DFT results

* FeNbO4 in Pbcn: r²SCAN+U (remark: without LO-TO splitting) top zone-centre optical mode 855 cm⁻¹ [observed: FeNbO4 (monoclinic, P2/c): highest zone-centre phonon 818 cm⁻¹ (Ag, highest Raman-active mode, Raman spectroscopy)]
* ZnAs2Cl2 in R-3m, temperature: 300: r²SCAN+D4 κL along c at 300 K (r2SCAN-BTE) 0.37 W m⁻¹ K⁻¹
* 4H(a)-TaSe2: r2SCAN spectral width of the transparent region above the lowest plasmon frequency 0.44 eV, width of the photon-energy interval showing hyperbolic behaviour 0.30 eV, C*ab 8, L* 60, CIELAB red–green component -2, color coordinate b* -7
* LaAl3Si3 in R-3: HSEsol theoretical E_gap 0.00 eV
* KGaO2 in Pna21: r²SCAN, of the electrons alone, at long wavelengths birefringence Δn 0.022, optical refractive index 1.711
* Hf2(CN2)F6 in P4/mbm: r²SCAN, of the electrons alone, at long wavelengths optical refractive index 1.653, birefringence Δn 0.394
* ScZrTi in P-6m2, (10-10) surface plane: r²SCAN+rVV10 surface energy per unit area 1.83 J/m2
* SbBr4 in Fd-3m, (331) surface plane: r²SCAN+rVV10 surface energy per unit area 0.10 J/m2
* (SF3)(BF4) in I23: HSE06+D3 net magnetic moment μ 0.00 μB per atom
* ZrRhBi in P63mc: r2SCAN V/N 21.9 Å^3/atom
* SrNiO3 in C2/m, temperature: 600, bands: hse06, carriers: electrons, doping: 19: strained cells' levels (r²SCAN, without spin-orbit coupling) electron DP constant 0.9 eV
* LaYGa2O6 in Pmn21: r2SCAN net magnetic moment μ 0.00 μB per atom